Computed values

Crystal; Symmetry; observed; Theory; Result
Cd5MgS3Te3; Cm; -; HSE06 hybrid DFT; "ρ 4.974 g/cm³; mean nearest-neighbour distance 2.598 Å; unit-cell edge length a 16.23 Å; lattice parameter b 4.390 Å; cell length c 10.36 Å; conventional unit-cell parameter β 105.4 deg"
Mg2CdSnSe4; C2; -; r2SCAN meta-GGA; "ρ 5.371 g/cm³; mean nearest-neighbour distance 2.779 Å; unit-cell edge length a 8.007 Å; lattice parameter b 16.05 Å; cell length c 6.986 Å; conventional unit-cell parameter β 124.9 deg"
Au8AgPb2; C2/m; -; DFT (PBEsol); "ρ 16.22 g/cm³; mean nearest-neighbour distance 2.814 Å; unit-cell edge length a 17.98 Å; lattice parameter b 3.854 Å; cell length c 6.508 Å; conventional unit-cell parameter β 107.7 deg"
C6H6Ga2F2O4; P-1; -; HSE06+D3; "ρ 2.456 g/cm³; mean nearest-neighbour distance 1.209 Å; unit-cell edge length a 5.032 Å; lattice parameter b 5.132 Å; cell length c 8.705 Å; mean bond length between the Ga site and its 2 nearest neighbours 1.862 Å"
In2S3; Pnma; In2S3 (β, I41/amd): density = 4.63 g/cm³ (300 K); r²SCAN+D3(BJ); "ρ 4.263 g/cm³; mean nearest-neighbour distance 2.515 Å; unit-cell edge length a 14.06 Å; lattice parameter b 3.791 Å; cell length c 9.526 Å; mean bond length between the In site and its 7 nearest neighbours 2.856 Å"
Nb3Mo3PbGe; R3; -; r2SCAN meta-GGA; "ρ 10.33 g/cm³; mean nearest-neighbour distance 2.591 Å; unit-cell edge length a 7.268 Å; cell length c 8.923 Å; mean bond length between the Pb site and its 12 nearest neighbours 2.892 Å"
Ta4C3P; R-3m; -; r2SCAN meta-GGA; "ρ 13.30 g/cm³; mean nearest-neighbour distance 2.257 Å; unit-cell edge length a 3.199 Å; cell length c 33.41 Å; Ta-site bond distance averaged over the first neighbor shell 2.226 Å"
IrCo2PdGa4; R-3m; -; r2SCAN meta-GGA; "ρ 10.94 g/cm³; mean nearest-neighbour distance 2.563 Å; unit-cell edge length a 4.215 Å; cell length c 20.57 Å; mean bond length between the Pd site and its 8 nearest neighbours 2.588 Å"
TiO3; Cmcm; -; r²SCAN+D3(BJ); "ρ 3.890 g/cm³; mean nearest-neighbour distance 1.734 Å; unit-cell edge length a 3.923 Å; lattice parameter b 14.19 Å; cell length c 2.941 Å; O-site bond distance averaged over the first neighbor shell 1.857 Å"
TaNbFe4; P-3m1; -; r2SCAN meta-GGA; "ρ 10.14 g/cm³; mean nearest-neighbour distance 2.541 Å; unit-cell edge length a 4.872 Å; cell length c 7.923 Å; mean bond length between the Nb site and its 16 nearest neighbours 2.887 Å"
SrIn2O4; Ama2; -; HSE06 hybrid DFT; "ρ 5.091 g/cm³; mean nearest-neighbour distance 2.091 Å; unit-cell edge length a 9.033 Å; lattice parameter b 9.369 Å; cell length c 5.877 Å; mean bond length between the In site and its 4 nearest neighbours 2.050 Å"
Nb6NiBi2; P-62m; -; r2SCAN meta-GGA; "ρ 9.983 g/cm³; mean nearest-neighbour distance 2.677 Å; unit-cell edge length a 7.530 Å; cell length c 3.503 Å; Nb-site bond distance averaged over the first neighbor shell 2.582 Å"
C16H12N8Se2; P-1; -; r²SCAN+D3(BJ); "ρ 1.974 g/cm³; mean nearest-neighbour distance 1.196 Å; unit-cell edge length a 5.550 Å; lattice parameter b 7.605 Å; cell length c 9.801 Å; mean bond length between the Se site and its 2 nearest neighbours 1.882 Å"
SeO2; Aea2; SeO2 (downeyite, P42/mbc): density = 4.161 g/cm³ (X-ray); r²SCAN+D3(BJ); "ρ 3.876 g/cm³; mean nearest-neighbour distance 1.633 Å; unit-cell edge length a 5.810 Å; lattice parameter b 5.636 Å; cell length c 5.807 Å; mean bond length between the Se site and its 2 nearest neighbours 1.633 Å"
Zn2MgSi2O7; P-421m; -; DFT (PBEsol); "ρ 3.757 g/cm³; mean nearest-neighbour distance 1.699 Å; unit-cell edge length a 7.612 Å; cell length c 4.930 Å; mean bond length between the Zn site and its 8 nearest neighbours 2.456 Å"
LiZrIrSn; P42/mmc; -; r2SCAN meta-GGA; "ρ 9.855 g/cm³; mean nearest-neighbour distance 2.835 Å"